formula, symmetry, system, functional, remark, result, experiment
trigonal In2CuAu3Sn3, #156, "neutral In monovacancy (V_In) (4-fold site), cell size N_atoms = 36", r2SCAN+SOC, -, DOS near E_F (about ±0.4 eV) 0.355 states/eV per atom, -
trigonal ScMn3Ni8, #156, "Fe incorporated on the Mn sublattice (Fe_Mn) (next to 3 Mn, 12 Ni and 1 Sc), site fraction 1/9", MACE-MPA-0 (machine-learned potential), -, energy of substitution 0.41 eV, -
ZrV2O7, Pa-3, "Pt substituting for Zr, 1 in 4", r2SCAN+D3(BJ), -, energy of substitution 10.30 eV, -
pyrite-type PdN2, -, "vanadium incorporated on the Pd sublattice, site fraction 1/16", AM05+U, doubtful, net μ_spin per cell 3.067 μB, -
RbIn4I5, -, "film, in (100) orientation,, ~11 Å slab cut parallel to the {310} planes of the cubic parent structure", LDA, -, CBM depth below vacuum 2.89 eV, -
Ti2Ge, I4/mcm, "(101) surface, 15.6 Å film", HISS, -, DOS near E_F (about ±0.2 eV) 0.352 states/eV per atom, -
tavorite-type FeSO4F, #15, "Ni incorporated on the Fe sublattice (Ni_Fe), site fraction 1/4", r²SCAN, not the ground state, unit-cell parameter a 7.243 Å; lattice parameter b 7.138 Å; unit cell dimension c 7.229 Å; average distance from the impurity site to the 6 nearest atoms 1.943 Å; ΔV_atom/V_atom -1.928 %, -
monoclinic CaScCuSe3, #11, -, MACE-MPA-0 (machine-learned potential), -, formation energy -1.43 eV per atom, -
CdHgS2, -, "(100) film, about 10 Å thick ({110} on the underlying cubic axes), with Te for the outermost S", sX-LDA, -, calculated minimum direct energy gap 0.958 eV, -
rhombohedral Ca4Mg3, #148, -, MEAM (force field), -, V/N 32.0 Å³/atom, -
cubic Ba2CePtO6, #225, "K incorporated on the Ba sublattice (K_Ba), site fraction 1/6", MACE-MPA-0+D3(BJ) (machine-learned potential), -, energy of substitution 3.27 eV, -
tetragonal Sr2Pt4PdGa3, #115, "neutral Pt monovacancy (V_Pt) (site 3 of 3), 30-atom supercell, elemental reference states", AM05, doubtful: it includes the strain energy of another functional's geometry, defect formation energy 0.93 eV, -
SrTeO4, Pbcn, "(001) surface, 7.6 Å film", HSE06, -, surface energy σ 0.86 J/m², -
ScOI, C2/m, "sheet, 1 layer", rVV10, -, cleavage energy E_cl 0.29 J/m², -
Al, -, "film, in (10-11) orientation,, t ≈ 11 Å, outermost Al atoms replaced with In", WC, -, calculated band gap E_g 0.00 eV, -
monoclinic ordered Sn0.5Si0.1Ge0.4, #8, -, HSEsol, -, DOS near E_F (about ±0.4 eV) 0.046 states/eV per atom, -
cubic FrRbMnF6, #216, -, r²SCAN, -, formation energy -2.99 eV per atom, -
CeCuAl, P-62m, -, r²SCAN, -, DOS near E_F (about ±0.2 eV) 0.962 states/eV per atom; spin polarization P close to the Fermi level 56.87 %; maximum atom-resolved spin moment 0.893 μB, -
tetragonal Hf3Zr2CN4, #107, -, r²SCAN, without LO-TO splitting, top zone-centre optical mode 576 cm^-1, -
wurtzite ZnS, -, "Mo incorporated on the Zn sublattice (Mo_Zn), site fraction 1/18", r²SCAN, -, calculated maximum bandgap in the neighbourhood of the Fermi energy 1.978 eV; calculated energy gap between occupied and unoccupied states 0.766 eV, "undoped ZnS (2H, P63mc): band gap 3.91 eV (2 K, gap at Gamma)"
trigonal Cd2ZnSe3, #157, -, r²SCAN, -, unit-cell parameter a 7.304 Å; unit cell dimension c 6.929 Å, -
monoclinic Au7Ag2In2, #12, -, PBEsol, -, K_0 117 GPa, -
monoclinic MnRhCl6, #5, "freestanding sheet, 1L nanosheet", LDA, -, maximum atom-resolved spin moment 3.547 μB, -
M'-type GdTaO4, -, "Ru incorporated on the Ta sublattice (Ru_Ta), site fraction 1/4", PBEsol+SOC, doubtful, net μ_spin per cell 30.78 μB; maximum atom-resolved spin moment 6.762 μB; largest absolute orbital contribution to an atom's magnetic moment 0.048 μB, -